{"formula": "Br5H2In", "sg": "No. 1", "xc": "rev-vdW-DF2", "remark": "doubtful: it includes the strain energy of another functional's geometry", "formation energy [eV per atom]": -0.7}